First-principles data

WC run on CsH (space group P-6m2), Ba substitutional on Cs, 1 of 18 replaced (remark: doubtful) finished: M_tot per cell = 0.271 μ_B, max. atomic spin moment m_s = 0.007 μ_B
r2SCAN+D4 run on Cd₂KCsSb₂ (space group P-3m1), In substitutional on Cd, 1 of 8 replaced (remark: doubtful: the moment doesn't fit the electron count, so bands are partly filled on this k-mesh) finished: M_tot per cell = 0.556 μ_B, max. atomic spin moment m_s = 0.111 μ_B
r2SCAN run on Al₃Ga₄N₇ (space group Cm), Mn substitutional on Al (site 2 of 3), 16.7% Mn-doped finished: M_tot per cell = 4 μ_B, max. atomic spin moment m_s = 3.327 μ_B
HSE12 run on SnZrRa₂O₆ (space group Fm-3m), neutral Zr vacancy, periodic cell with 40 atoms finished: M_tot per cell = 4 μ_B, max. atomic spin moment m_s = 0.311 μ_B
PBEsol run on GeCu2O4 (space group C2/c), Fe substituting for Ge, 1 in 4 (remark: doubtful: the cell isn't fully relaxed) finished: M_tot per cell = 0.000 μ_B, max. atomic spin moment m_s = 2.176 μ_B
WC run on NbTaO₅ (space group Cc), neutral O vacancy (site 5 of 5), periodic cell with 28 atoms finished: M_tot per cell = 0.001 μ_B, max. atomic spin moment m_s = 0.551 μ_B
PBEsol+SOC run on TaTe₄ (space group C2/c), Co substitutional on Ta, 1 of 6 replaced (remark: doubtful: the moment doesn't fit the electron count, so bands are partly filled on this k-mesh) finished: M_tot per cell = 2.9 μ_B, max. atomic spin moment m_s = 1.716 μ_B, largest absolute orbital contribution to an atom's magnetic moment = 0.055 μ_B
r2SCAN+D3(BJ) run on Ba2RuAlO6 (space group R-3m), neutral Ru-on-Al antisite (site 1 of 2), 40-atom cell (remark: not the ground state; doubtful: the moment doesn't fit the electron count, so bands are partly filled on this k-mesh) finished: M_tot per cell = 12.78 μ_B, max. atomic spin moment m_s = 1.700 μ_B
PBEsol run on MnSeO₄ (space group Pnma), N substitutional on O (2-fold site), 3.12% N-doped (remark: not the ground state) finished: M_tot per cell = 39 μ_B, max. atomic spin moment m_s = 4.157 μ_B
PBEsol run on 24R-SiC, Cd substitutional on Si (site 1 of 8), 4.17% Cd-doped (remark: doubtful: the moment doesn't fit the electron count, so bands are partly filled on this k-mesh) finished: M_tot per cell = 0.880 μ_B, max. atomic spin moment m_s = 0.108 μ_B
mTASK run on Ba2MgB2O6 (space group R-3m), Cd substituting for B, 1 in 8 finished: M_tot per cell = 0.999 μ_B, max. atomic spin moment m_s = 0.216 μ_B
PBEsol+D3(BJ) run on Ga5Al3P5As3 (space group P1), neutral Ga vacancy (site 3 of 5), 32-atom cell (remark: doubtful: the moment doesn't fit the electron count, so bands are partly filled on this k-mesh) finished: M_tot per cell = 0.554 μ_B, max. atomic spin moment m_s = 0.064 μ_B
PBEsol run on 2H-ZnSe, Ru substitutional on Zn, 1 of 18 replaced (remark: doubtful: a missing or small moment may come from starting with too little spin, or none) finished: M_tot per cell = 2 μ_B, max. atomic spin moment m_s = 1.152 μ_B
PBEsol run on GaAlB2N4 (space group P3m1), Ge substituting for Ga (site 1 of 2), 25% Ge (remark: doubtful: the moment doesn't fit the electron count, so bands are partly filled on this k-mesh) finished: M_tot per cell = 0.827 μ_B, max. atomic spin moment m_s = 0.154 μ_B
PBEsol run on AgBa₂O₆I (space group R-3), neutral Ba vacancy, periodic cell with 40 atoms (remark: doubtful: the moment doesn't fit the electron count, so bands are partly filled on this k-mesh) finished: M_tot per cell = 0.736 μ_B, max. atomic spin moment m_s = 0.080 μ_B
vdW-DF2 run on Al₂CaO₄ (space group P2₁/m), Bi substitutional on Ca, 1 of 4 replaced finished: M_tot per cell = 1 μ_B, max. atomic spin moment m_s = 0.516 μ_B